We ran TASK on interstitial O near the interface of amorphous ZrO2 on amorphous Al2O3 (2.7 Å into the amorphous Al2O3 from interface 1, bonded to 1 Al + 1 O at charge +2, bonded to 2 Al + 1 Zr at charge -2) (remark: one site in one model; not converged with the cell's size; its depth differs with its charge; the same calculation in HSE06 missed its lab check) and found that its spacing of the (q/q−1) and (q+1/q) charge transition levels, U_eff = ε(q/q−1) − ε(q+1/q), at q = 0 is -0.39 eV and its spacing of the (q/q−1) and (q+1/q) charge transition levels, U_eff = ε(q/q−1) − ε(q+1/q), at q = -1 is 1.03 eV.
When a Cl atom (bonded to Al, and to Hf of the surface; one of 2 alike) of intact adsorbed AlCl3 on bare m-HfO₂(1̄11) surface (areal coverage of 0.76 per square nanometer) is calculated with HSE06 ΔSCF on r2SCAN+rVV10 geometries (remark: its lab check passed, but had no case like this), the BE(Cl 2p3/2) relative to E_vac of the surface prior to adsorption (single-line experimental calibration) is 204.55 eV.
When a Ti–C defect pair (TiSi–CSi) in beta-silicon nitride (charge -1, spin 1/2, about Cs symmetry, nucleus: Ti with 5 N at 1.93 to 2.42 Å, part of the defect and with the most spin) is calculated with PBEsol on HSE06 geometries (remark: transition-metal guests' couplings missed their lab check; much of the isotropic part may be the PAW potential's error; the orbital term is left out, and may be large), the ⁴⁷Ti isotropic hyperfine coupling constant is 19.4 MHz.
We ran transition-state theory on RPBE-D3(0) on r2SCAN+rVV10 geometries on one F atom on free-standing pristine monolayer 1H-WSe2 (remark: not checked against measurements; the atom probably desorbs more easily than it passes; rough, by a factor of ten or more; no tunnelling) and found that its log₁₀(k/s⁻¹) for through-sheet barrier crossing from the landing site at 25 °C is -46.6 and its log₁₀(k/s⁻¹) for through-sheet barrier crossing from the landing site at 400 °C is -14.2.
We ran PBEsol with a finer k-mesh on r2SCAN+rVV10 geometries on (0001)-oriented wurtzite Al₀.₆₇Sc₀.₃₃N between short-circuited titanium-terminated TiN(111) electrodes (8 cation planes thick, ordered alloy with zigzag chains of the rarer cation, rock-salt TiN strained to fit the film, single domain, with Y in place of all the outermost cations at its top interface, at the top electrode) (remark: the same calculation in r2SCAN+rVV10 missed its lab check; the electrode is strained by up to 5.6%; an interface reacted; carriers spilled into the film in r2SCAN+rVV10, so barriers and fields reflect a pinned band edge, not the interface; includes any change in the interface's bonding) and found that its change in electron Schottky barrier height on polarization reversal (P away from minus toward the electrode) is -1.54 eV.
When the band of the symmetric N-C stretch of CH3 bonded to N (one mode per cell) at the reacting site before the step O-H* + O-SiMe2(NMe2)* → (O)2SiMe2* + HNMe2 (earlier: SiMe2(NMe2)2 binds at O-H and loses NMe2 as HNMe2) on amorphous InGaZnO₄ surface model (OH coverage = 6.9 nm⁻²) (1.2 nm² surface cell) is calculated with r2SCAN+rVV10 (remark: one small patch, and a learned potential made the glass), the mean length of the bonds involved in the stretch is 1.465 Å, the Cartesian interatomic force constant along the bond is 19.0 eV/Å² and the assigned motion's contribution to the vibrational band is 68 %.
We ran LAK on r2SCAN geometries on an O atom (bonded to 1 Ga and 2 Zn; 3.26 Å from the defect) at an O vacancy (charge +2; the missing O was bonded to 1 In and 2 Zn; nearest metals Zn at 1.9 Å, Zn at 2.2 Å, Zn at 2.6 Å, In at 3.0 Å and In at 3.4 Å) in amorphous indium gallium zinc oxide with an atomic ratio of In:Ga:Zn = 1:1:4 (remark: such values missed their lab check; a learned potential made the glass) and found that its ¹⁷O NMR quadrupolar coupling parameter C_Q is 3.53 MHz.
We ran B3LYP-D4/C-PCM with 12 explicit outer waters on [ReO₃(C₆H₅O₂)(H₂O)]⁰(aq) (octahedral, singlet, ligand bound by 1 phenolic O and 1 phenolic OH, protonated at coordinated phenolic O; ligand, in any protonation state: catecholate) (remark: a species often fell apart among outer waters) and found that its mean Re–OAr bond length is 1.994 Å, its mean bond length from Re to the ligand's phenolic OH is 2.247 Å, its average Re–O(oxo) bond length is 1.727 Å, its average Re–O distance to the coordinated water molecules is 2.251 Å, its nHB donated to outer-shell waters is 3 and its total number of HBs accepted from the outer solvating waters is 2.